{"formula": "Sr2CoReO6", "sg": "P21/c", "case": "neutral O-site vacancy (site 2 of 3), 40 atoms per supercell", "xc": "r2SCAN", "remark": "not the ground state; doubtful", "average outward breathing displacement of the defect's nearest neighbours [Å]": -0.040, "greatest distance moved by any host atom [Å]": 0.471}
{"formula": "Ti4Sn2CP", "sg": "P-3m1", "case": "Si substitutional on C, 1 out of 4", "xc": "r2SCAN", "substitution energy [eV]": 1.94}
{"formula": "HfSnS2Te2", "sg": "P3m1", "case": "Bi substitutional on Te (site 4 of 4), 1 out of 12", "xc": "HSE06+D3(BJ)", "near-Fermi-level density of states (DOS, window half-width ≈ 0.4 eV) [states/eV per atom]": 0.242}
{"formula": "TiMnIrGe", "sg": "F-43m", "xc": "PET-OMat-S (machine-learned potential)", "frequency of the lowest Γ-point optical mode (negative values denote imaginary frequencies) [cm^-1]": 194.7}
{"formula": "K3PtH5", "sg": "P4/mbm", "case": "Fe substitutional on Pt, 1 out of 4", "xc": "MACE-MPA-0 (machine-learned potential)", "substitution energy [eV]": 3.08}
{"formula": "Li3AgBi4Zr2O8Se4", "sg": "C222", "xc": "PBEsol", "remark": "doubtful: the cell and its end members may not have kept one structure", "ΔE_mix vs. I4/mmm Li2Bi2ZrO4Se2 and I4/mmm Ag2Bi2ZrO4Se2 [meV per atom]": -1.777}
{"formula": "IrPt2Ni3Al6", "sg": "P4mm", "case": "neutral Ir on the Ni site (next to 8 Al), relative to the pure elements, supercell of 48 atoms", "xc": "r²SCAN+rVV10", "defect formation enthalpy ΔH_f [eV]": -0.64}
{"formula": "cesium scandium double molybdate", "sg": "P-3m1", "xc": "r2SCAN", "a-axis length [Å]": 5.837, "cell parameter along the c axis [Å]": 8.078}
{"formula": "(100)-oriented CaCo2BP surface", "sg": "I4mm", "case": "3.6 Å slab", "xc": "r2SCAN", "remark": "doubtful: it includes the strain energy of another functional's geometry", "surface energy [J m⁻²]": 2.10}
{"formula": "TaPd2Cu", "sg": "I4/mmm", "case": "(100) surface, 3.8 Å film", "xc": "PBEsol", "near-Fermi-level density of states (DOS, window half-width ≈ 0.2 eV) [states/eV per atom]": 1.234}
{"formula": "LaCu2Zn4", "sg": "I4/mmm", "xc": "MACE-MPA-0 (machine-learned potential)", "frequency of the lowest Γ-point optical mode (negative values denote imaginary frequencies) [cm^-1]": 60.52}
{"formula": "(100)-oriented Ga8Al3 surface", "sg": "C2/m", "case": "4.3 Å slab", "xc": "PET-OMAD-S (machine-learned potential)", "surface energy [J m⁻²]": 0.63}
{"formula": "VAu8", "sg": "I4/mmm", "xc": "PBEsol", "remark": "not the ground state", "transverse sound velocity v_t of the polycrystalline aggregate [km/s]": 1.089, "elastic-constant Debye temperature T_D [K]": 144.1}
{"formula": "Ge4SSe3", "sg": "Cmc21", "case": "2D slab, 2-layer", "xc": "rev-vdW-DF2", "remark": "doubtful", "electron affinity [eV]": 3.76}
{"formula": "Ba4PBiO", "sg": "I4mm", "case": "Sb substitutional on Bi, 1 out of 5", "xc": "r2SCAN", "computed largest E_g near the Fermi energy [eV]": 0.911, "computed HOMO-LUMO energy gap ΔE_HL [eV]": 0.911}
{"formula": "Sr3CaFe4O12", "sg": "Amm2", "case": "Ba substitutional on Sr (site 3 of 3), 1 out of 6", "xc": "HSE06", "near-Fermi-level density of states (DOS, window half-width ≈ 0.4 eV) [states/eV per atom]": 0.072, "spin polarization near the Fermi level [%]": 99.10, "total spin magnetic moment of the cell [Bohr magnetons]": 32, "maximum spin magnetic moment on a single atom [Bohr magnetons]": 3.628}
{"formula": "TiNbMo6", "sg": "P4/mmm", "case": "Mn substitutional on Mo (site 2 of 3), 1 out of 24", "xc": "r2SCAN", "near-Fermi-level density of states (DOS, window half-width ≈ 0.4 eV) [states/eV per atom]": 0.632}
{"formula": "(110)-oriented Hf2CrRh surface", "sg": "P4/mmm", "case": "4.5 Å slab", "xc": "HSE06", "near-Fermi-level density of states (DOS, window half-width ≈ 0.2 eV) [states/eV per atom]": 0.574, "spin polarization near the Fermi level [%]": -32.91, "maximum spin magnetic moment on a single atom [Bohr magnetons]": 3.587}
{"formula": "Sn3Ge4C", "sg": "P3m1", "case": "(11-20) surface, 4.0 Å film", "xc": "HISS", "work function φ [eV]": 4.57}
{"formula": "(100)-oriented VW4Si3 surface", "sg": "I4/mcm", "case": "9.6 Å slab", "xc": "MS-PBEl", "computed band-gap energy [eV]": 0.00}
{"formula": "Cu8Ni4In3Sn", "sg": "I4mm", "xc": "HISS", "remark": "doubtful: it includes the strain energy of another functional's geometry", "ΔE_mix vs. P4/nmm Cu2NiSn and P4/nmm Cu2NiIn [meV per atom]": -2.605}
{"formula": "CaSb3", "sg": "C2/m", "case": "neutral interstitial O atom, antimony-rich, 32 atoms/cell", "xc": "r2SCAN", "remark": "doubtful: the cells may differ in a second way, such as a distortion that only some of them made, so their differences needn't come from the stated change", "defect formation enthalpy ΔH_f [eV]": -2.97}
{"formula": "Ta2CuS4", "sg": "P3m1", "case": "C substitutional on S (site 4 of 4), 1 out of 16", "xc": "rev-vdW-DF2", "substitution energy [eV]": 3.96}
{"formula": "HfZrC", "sg": "P3m1", "case": "neutral C-site vacancy, 27 atoms per supercell", "xc": "r2SCAN", "near-Fermi-level density of states (DOS, window half-width ≈ 0.4 eV) [states/eV per atom]": 0.740}
{"formula": "Mg5Sc3", "sg": "Cmmm", "case": "neutral Sc-site vacancy (14-fold site), magnesium-rich, 32 atoms/cell", "xc": "AM05", "remark": "doubtful: it includes the strain energy of another functional's geometry", "defect formation enthalpy ΔH_f [eV]": 1.23}
{"formula": "BaCa2Zn2Ga2", "sg": "R-3m", "xc": "EV93", "near-Fermi-level density of states (DOS, window half-width ≈ 0.4 eV) [states/eV per atom]": 0.503}
{"formula": "Sn2S3Te", "sg": "P3m1", "case": "Se substituting for S (site 3 of 6), 1 in 18", "xc": "r²SCAN+D3(BJ)+SOC", "remark": "doubtful: it includes the strain energy of another functional's geometry", "substitution energy [eV]": 0.19}
{"formula": "NbVInC", "sg": "P-3m1", "case": "Zr substitutional on Nb, 1 out of 8", "xc": "PBEsol", "near-Fermi-level density of states (DOS, window half-width ≈ 0.4 eV) [states/eV per atom]": 0.576}
{"formula": "Rb2IrO2F4", "sg": "C2/m", "case": "N substitutional on O, 1 out of 8", "xc": "PBEsol", "substitution energy [eV]": 2.70}
{"formula": "CrCo3Te4Br4", "sg": "P1", "xc": "rVV10", "density [g/cc]": 5.983, "average nearest-neighbor distance [Å]": 2.555, "a-axis length [Å]": 6.956, "lattice parameter b [Å]": 7.244, "cell parameter along the c axis [Å]": 7.374, "average bond length from Co to its 6 closest atoms [Å]": 2.567}
{"formula": "HfTi2VN4", "sg": "P4mm", "case": "Mo substituting for Ti (site 1 of 2), 1 in 8", "xc": "r2SCAN", "near-Fermi-level density of states (DOS, window half-width ≈ 0.4 eV) [states/eV per atom]": 0.522}
{"formula": "(100)-oriented antiperovskite Cr3NAs surface", "case": "5.3 Å slab", "xc": "PBEsol", "remark": "doubtful: the cells may be in different spin or electronic states, so their differences needn't come from the stated change", "work function φ [eV]": 3.77}